{"formula": "film of Zr3Cr on HfO2", "xc": "r2SCAN", "remark": "a learned potential made the glass; this method failed a lab check: effective work function on HfO₂", "effective work function [eV]": 3.460}
{"formula": "film of AuTi on SiO2", "xc": "r2SCAN", "remark": "a learned potential made the glass", "effective work function [eV]": 4.129, "work function of the parted electrode [eV]": 4.070, "unrelaxed work of separation [J/m²]": 0.934}
{"formula": "film of crystalline Al3Hf on ZrO2, with 2 interfacial O atoms per nm²", "xc": "r2SCAN", "remark": "a learned potential made the glass; this method failed its lab check", "effective work function [eV]": 3.435}
{"formula": "crystalline NbZr on amorphous HfO2 with 2 O/nm² between them", "xc": "r2SCAN", "remark": "a learned potential made the glass; this method failed its lab check", "effective work function [eV]": 3.594}
{"formula": "film of Zr3Ga on ZrO2", "xc": "r2SCAN", "remark": "a learned potential made the glass; this method failed a lab check: effective work function on HfO₂", "effective work function [eV]": 3.821}
{"formula": "film of Bi3Cd on Al2O3", "xc": "r2SCAN", "remark": "a learned potential made the glass; this method failed a lab check: effective work function on HfO₂", "effective work function [eV]": 4.302}
{"formula": "AlNi on amorphous Al2O3", "xc": "r2SCAN", "remark": "a learned potential made the glass; this method failed a lab check: effective work function on HfO₂", "effective work function [eV]": 3.815}
{"formula": "film of crystalline MoAlN2 on HfO2", "xc": "r2SCAN", "remark": "a learned potential made the glass; this method failed its lab check", "effective work function [eV]": 3.743}